DFT results

We ran r²SCAN+rVV10 on the reaction 1/2 H2(g) → H(surface) on clean Al(110) surface after uptake of 1.1 H atoms/nm² (0.90 nm² cell) (remark: this method missed its lab check) and found that its mean ΔE_rxn from zero up to this coverage is 0.02 eV. We ran r²SCAN+rVV10 on the reaction S(g) → S(surface) on clean Mo(100) surface after uptake of 5.1 S atoms/nm² (0.79 nm² cell) (remark: this method missed its lab check; r2SCAN+rVV10's magnetism here may be an artefact) and found that its mean ΔE_rxn from zero up to this coverage is -6.98 eV. We ran r²SCAN+rVV10 on the reaction H(surface) + HF(g) → F(surface) + H2(g) on Si(110), with one H on each top Si atom, after replacing 4.8 H per nm² by F (1.25 nm² cell) (remark: this method missed its lab check on metals) and found that its mean ΔE_rxn from zero up to this coverage is -1.01 eV and its mean reaction energy between 2.4 nm⁻² and this coverage is -1.00 eV. When the reaction OH(surface) + HF(g) → F(surface) + H2O(g) on hydroxyl-terminated monoclinic-phase HfO2(-111) carrying 2.3 singly coordinated and 2.3 bridging OH groups per nm², after 0.8 OH groups per nm² were each replaced by one F (1.31 nm² cell) is calculated with rev-vdW-DF2//r²SCAN+rVV10 (remark: not checked against measurements), the mean ΔE_rxn from zero up to this coverage is -0.53 eV. When the reaction HF(g) → F(surface) + 1/2 H2(g) on initially bare Cu(110), after adsorbing 1.4 F per nm² (0.72 nm² cell) is calculated with rev-vdW-DF2//r²SCAN+rVV10 (remark: r2SCAN+rVV10 missed its lab check), the mean ΔE_rxn from zero up to this coverage is -0.43 eV. When the reaction Cl(g) → Cl(surface) on initially bare AlN(10-10), after adsorbing 8.6 Cl per nm² (0.93 nm² cell) is calculated with rev-vdW-DF2//r²SCAN+rVV10 (remark: not checked against measurements; a rebuilt layer, which a real surface needn't reach), the mean ΔE_rxn from zero up to this coverage is -2.93 eV. We ran rev-vdW-DF2//r²SCAN+rVV10 on the reaction H2S(g) → S(surface) + H2(g) on initially bare Ni(100), after adsorbing 16.7 S per nm² (0.96 nm² cell) (remark: r2SCAN+rVV10 missed its lab check; a rebuilt layer, which a real surface needn't reach; its electronic state is in doubt) and found that its mean ΔE_rxn from zero up to this coverage is -1.49 eV. When the reaction O(surface) + 2 HF(g) → 2 F(surface) + H2O(g) on wurtzite ZnO(0001) slab prefluorinated with 5.6 bridge-site F/nm² and then modified by substituting 2 F for each of 5.5 O/nm² (1.08 nm² cell) is calculated with r²SCAN+rVV10 (remark: not checked against measurements; the polar slab has an unscreened field), the mean ΔE_rxn from zero up to this coverage is -1.79 eV and the mean reaction energy between 3.7 nm⁻² and this coverage is -1.79 eV. We ran rev-vdW-DF2//r²SCAN+rVV10 on the reaction O(surface) + F2(g) → 2 F(surface) + 1/2 O2(g) on rearranged form of fluorinated β-Ga2O3(010), with terminal F and bridging F, after replacing 4.4 O per nm² by 2 F each (1.37 nm² cell) (remark: not checked against measurements; a rebuilt layer, which a real surface needn't reach) and found that its mean ΔE_rxn from zero up to this coverage is -3.80 eV. When the reaction H(g) → H(surface) on 4H-SiC(0001), with one H on each top Si atom, after adsorbing 8.1 H per nm² (0.98 nm² cell) is calculated with HSE06//r²SCAN+rVV10 (remark: r2SCAN+rVV10 missed its lab check on metals; a rebuilt layer, which a real surface needn't reach; on the hexagonally stacked one of this polytype's two terraces), the mean ΔE_rxn from zero up to this coverage is -2.13 eV. When the reaction HCl(g) → Cl(surface) + 1/2 H2(g) on initially bare Pd(110), after adsorbing 2.3 Cl per nm² (0.86 nm² cell) is calculated with RPBE//r²SCAN+rVV10 (remark: r2SCAN+rVV10 missed its lab check; its electronic state is in doubt; r2SCAN+rVV10's magnetism here may be an artefact), the mean ΔE_rxn from zero up to this coverage is -0.60 eV. When the reaction S(g) → S(surface) on clean Ru(0001) surface after uptake of 15.9 S atoms/nm² (0.76 nm² cell) is calculated with r²SCAN+rVV10 (remark: this method missed its lab check; a rebuilt layer, which a real surface needn't reach), the mean ΔE_rxn from zero up to this coverage is -4.50 eV. We ran HSE06//r²SCAN+rVV10 on the reaction O(surface) + 2 HCl(g) → 2 Cl(surface) + H2O(g) on surface obtained from bare a-Al2O3 by exchanging 0.9 O per nm² for 2 Cl apiece (1.11 nm² cell) (remark: not checked against measurements; a rebuilt layer, which a real surface needn't reach; one patch of a glass that a learned potential made) and found that its mean ΔE_rxn from zero up to this coverage is -1.96 eV. We ran r²SCAN+rVV10 on the reaction Cl(g) → Cl(surface) on initially bare β-Si3N4(10-10) surface at an adsorbed Cl coverage of 6.0 nm⁻² (1.32 nm² cell) (remark: not checked against measurements; a rebuilt layer, which a real surface needn't reach) and found that its mean ΔE_rxn from zero up to this coverage is -3.57 eV. When the reaction 1/2 Cl2(g) → Cl(surface) on Cl adsorbed on clean cubic TaN(100), coverage 1.3 nm⁻² (0.77 nm² cell) is calculated with RPBE//r²SCAN+rVV10 (remark: not checked against measurements; the starting surface has a lower form), the mean ΔE_rxn from zero up to this coverage is -2.51 eV. We ran RPA@PBEsol//r²SCAN+rVV10 on the reaction O(surface) + 2 HF(g) → 2 F(surface) + H2O(g) on initially bare amorphous InGaZnO4, after replacing 1.7 O per nm² by 2 F each (1.16 nm² cell) (remark: not checked against measurements; one patch of a glass that a learned potential made) and found that its mean ΔE_rxn from zero up to this coverage is -1.86 eV. When the reaction HBr(g) → HBr(surface, split or whole) on HBr-adsorbed MgO(100) (surface density 0.7 HBr nm⁻², no preadsorbed species) (1.41 nm² cell) is calculated with RPBE//r²SCAN+rVV10 (remark: not checked against measurements), the mean ΔE_rxn from zero up to this coverage is -0.92 eV. We ran HSE06//r²SCAN+rVV10 on the reaction O(surface) + Br2(g) → 2 Br(surface) + 1/2 O2(g) on initially bare rutile TiO2(110), after replacing 0.9 O per nm² by 2 Br each (1.15 nm² cell) (remark: not checked against measurements; a rebuilt layer, which a real surface needn't reach; sensitive to the slab's thickness) and found that its mean ΔE_rxn from zero up to this coverage is 0.55 eV. When the reaction O(surface) + F2(g) → 2 F(surface) + 1/2 O2(g) on F-terminated α-cristobalite SiO2(101) surface (4.9 F/nm²) after replacement of 2.5 O atoms per nm² with 2 F each (1.63 nm² cell) is calculated with RPBE//r²SCAN+rVV10 (remark: not checked against measurements), the mean ΔE_rxn from zero up to this coverage is -3.75 eV. We ran HSE06//r²SCAN+rVV10 on the reaction OH(surface) + HCl(g) → Cl(surface) + H2O(g) on Si0.5Ge0.5(100), with OH on each dimer's Si and H on its Ge, on alternate sides of the row, after replacing 0.8 OH per nm² by Cl (1.23 nm² cell) (remark: r2SCAN+rVV10 missed its lab check on metals; one random arrangement of the alloy) and found that its mean ΔE_rxn from zero up to this coverage is -0.23 eV. When the reaction HF(g) → HF(surface, split or whole) on hydroxylated (111) surface of bixbyite Y2O3 with 3.1 bridging OH groups per nm², following adsorption of 2.1 HF per nm² (1.94 nm² cell) is calculated with RPBE//r²SCAN+rVV10 (remark: not checked against measurements), the mean ΔE_rxn from zero up to this coverage is -1.61 eV and the mean reaction energy between 1.0 nm⁻² and this coverage is -1.52 eV. We ran RPBE//r²SCAN+rVV10 on the reaction 1/2 I2(g) → I(surface) on clean Pt(111) surface after uptake of 3.7 I atoms/nm² (0.80 nm² cell) (remark: r2SCAN+rVV10 missed its lab check; r2SCAN+rVV10's magnetism here may be an artefact) and found that its mean ΔE_rxn from zero up to this coverage is -1.04 eV and its mean reaction energy between 1.2 nm⁻² and this coverage is -0.98 eV. When the reaction 1/2 Cl2(g) → Cl(surface) on Cl/Ge(100), coverage 12.5 Cl nm⁻², adsorbed on the clean p(2×2) buckled-dimer reconstruction (1.28 nm² cell) is calculated with rev-vdW-DF2//r²SCAN+rVV10 (remark: r2SCAN+rVV10 missed its lab check on metals; a rebuilt layer, which a real surface needn't reach), the mean ΔE_rxn from zero up to this coverage is -1.61 eV and the mean reaction energy between 9.4 nm⁻² and this coverage is -1.39 eV. When the reaction HF(g) → F(surface) + 1/2 H2(g) on clean W(110) surface after uptake of 10.6 F atoms/nm² (0.85 nm² cell) is calculated with rev-vdW-DF2//r²SCAN+rVV10 (remark: r2SCAN+rVV10 missed its lab check), the mean ΔE_rxn from zero up to this coverage is -1.22 eV.